DFT results

formula & space group & functional & E_form [eV per atom] \\
\hline
Zn5Sr4Na2Si5 & No. 160 & r2SCAN+rVV10 & -0.41 \\